B7NP6 (No. 119), +1.5% biaxial strain in the (001) plane
functional: DFT (PBEsol)
directionally averaged hole effective mass (harmonic mean): 0.326 m0
strain-induced change in total energy: 5.832 meV atom⁻¹
⟨σ∥⟩ (tension positive): 5.821 GPa

SeO2Cl2 (Fdd2), at 8 GPa
functional: r2SCAN+D3(BJ)
remark: doubtful
directionally averaged hole effective mass (harmonic mean): 3.015 m0

AlGaIn5P7 (No. 160), -1.2% biaxial strain in the (0001) plane
functional: DFT (r2SCAN)
directionally averaged hole effective mass (harmonic mean): 0.245 m0
strain-induced change in total energy: 3.387 meV atom⁻¹
⟨σ∥⟩ (tension positive): -1.904 GPa

ordered SnS1.5Se0.5 (No. 12), -1% biaxial strain in the (001) plane
functional: r2SCAN+D3(BJ)
directionally averaged hole effective mass (harmonic mean): 0.602 m0
strain-induced change in total energy: 1.362 meV atom⁻¹
⟨σ∥⟩ (tension positive): -0.861 GPa

ScAuO2 (No. 166)
functional: DFT (PBEsol)
directionally averaged hole effective mass (harmonic mean): 0.349 m0
G_VRH: 43.27 GPa
Young's modulus (Voigt–Reuss–Hill average): 118.4 GPa
elastic constant C11: 209.0 GPa
elastic constant C12: 76.76 GPa

UBa2Na2O2S4 (No. 2), +2.4% uniaxial strain along [001]
functional: DFT (PBEsol)
directionally averaged hole effective mass (harmonic mean): 1.431 m0
strain-induced change in total energy: 1.674 meV atom⁻¹
σ (uniaxial, tension positive): 1.002 GPa

Cd2Na2RbCsO4 (No. 5), -1.2% biaxial strain in the (001) plane
functional: DFT (PBEsol)
directionally averaged hole effective mass (harmonic mean): 1.293 m0
strain-induced change in total energy: 1.380 meV atom⁻¹
⟨σ∥⟩ (tension positive): -0.918 GPa

ZnTe (No. 62), at 0.5 GPa
functional: DFT (PBEsol)
directionally averaged hole effective mass (harmonic mean): 0.253 m0
observed: ZnTe (zincblende, F-43m) at ambient pressure: hole mass = 0.6 m_e

C6H4ClNO (No. 4), at 0.5 GPa
functional: r2SCAN+D3(BJ)
remark: doubtful
directionally averaged hole effective mass (harmonic mean): 6.220 m0

C4H5BrClN3 (No. 2)
functional: HISS
remark: doubtful
directionally averaged hole effective mass (harmonic mean): 1.512 m0

AlRbP (No. 12), +1.6% uniaxial strain along [010]
functional: GLLB-SC
directionally averaged hole effective mass (harmonic mean): 0.566 m0

MgNbRuAl (F-43m)
functional: vdW-DF
remark: doubtful
directionally averaged hole effective mass (harmonic mean): 0.635 m0

CN6O (Pnma), +1.5% biaxial strain in the (001) plane
functional: r2SCAN+D3(BJ)
remark: doubtful
directionally averaged hole effective mass (harmonic mean): 3.629 m0

Al2BiLaO6 (No. 164)
functional: DFT (r2SCAN)
directionally averaged hole effective mass (harmonic mean): 1.964 m0
median photon energy of the optical transitions: 8.368 eV

SnZrCa2S6 (No. 14), +1.6% biaxial strain in the (001) plane
functional: GLLB-SC
directionally averaged hole effective mass (harmonic mean): 0.666 m0

Ta2MgO6 (No. 136), -4.5% biaxial strain in the (001) plane, other dimensions held
functional: DFT (r2SCAN)
directionally averaged hole effective mass (harmonic mean): 1.693 m0
strain-induced change in total energy: 70.32 meV atom⁻¹
⟨σ∥⟩ (tension positive): -24.39 GPa

ordered GeSe0.25Te0.75 (No. 8)
functional: SCAN
directionally averaged hole effective mass (harmonic mean): 0.215 m0

CdHgMgS3 (No. 156)
functional: GLLB-SC
directionally averaged hole effective mass (harmonic mean): 0.481 m0

C4H6AuF6N2P (No. 205)
functional: r2SCAN+D3(BJ)
remark: doubtful
directionally averaged hole effective mass (harmonic mean): 4.562 m0

PdSrP2O6 (No. 146)
functional: DFT (PBEsol)
remark: doubtful
directionally averaged hole effective mass (harmonic mean): 3.713 m0

YbFCl (No. 129), at 12 GPa
functional: DFT (r2SCAN)
directionally averaged hole effective mass (harmonic mean): 1.016 m0
median photon energy of the optical transitions: 11.69 eV

ordered Mg0.5Zn0.5O (No. 122), +1.5% biaxial strain in the (001) plane
functional: DFT-LDA
directionally averaged hole effective mass (harmonic mean): 0.908 m0
strain-induced change in total energy: 1.298 meV atom⁻¹
⟨σ∥⟩ (tension positive): 1.147 GPa

TiHf2GeO8 (No. 65)
functional: SG4
directionally averaged hole effective mass (harmonic mean): 1.826 m0
G_VRH: 111.0 GPa
Young's modulus (Voigt–Reuss–Hill average): 286.4 GPa
polycrystalline Poisson's ratio ν (Hill average): 0.290
polycrystalline longitudinal sound velocity: 7.064 km s⁻¹

YI3, 2D slab, on the lattice of NpI3
functional: EV93
directionally averaged hole effective mass (harmonic mean): 0.722 m0

CdSe (No. 166)
functional: TASK
directionally averaged hole effective mass (harmonic mean): 0.512 m0
observed: CdSe (wurtzite, P63mc): hole mass = 0.63 m_e (density-of-states, valence band v1)

BaF2 (No. 194), at 12 GPa
functional: WC
directionally averaged hole effective mass (harmonic mean): 1.990 m0
median photon energy of the optical transitions: 12.91 eV

BAl2P2As (No. 156)
functional: DFT (PBEsol)
directionally averaged hole effective mass (harmonic mean): 0.318 m0
G_VRH: 54.15 GPa
Young's modulus (Voigt–Reuss–Hill average): 136.3 GPa
elastic constant C11: 166.5 GPa
elastic constant C12: 52.20 GPa

Al6Se5S (No. 156), at 2 GPa
functional: PBEsol+D3(BJ)
directionally averaged hole effective mass (harmonic mean): 0.406 m0

Mg3Cd3S2Se4 (No. 156), -1% uniaxial strain along [11-20]
functional: DFT (PBEsol)
directionally averaged hole effective mass (harmonic mean): 0.441 m0
strain-induced change in total energy: 0.400 meV atom⁻¹
σ (uniaxial, tension positive): -0.447 GPa

C10H6B2F4N4 (No. 12), at 2 GPa
functional: rVV10
remark: doubtful
directionally averaged hole effective mass (harmonic mean): 2.421 m0

Be2SrNa2F8 (No. 166), +1.2% shear strain between [11-20] and [1-100]
functional: DFT (r2SCAN)
remark: doubtful
directionally averaged hole effective mass (harmonic mean): 4.954 m0

Ba5Sb2OS (No. 123)
functional: DFT (PBEsol)
directionally averaged hole effective mass (harmonic mean): 0.209 m0
G_VRH: 22.02 GPa
Young's modulus (Voigt–Reuss–Hill average): 55.53 GPa
elastic constant C11: 73.89 GPa
elastic constant C12: 19.51 GPa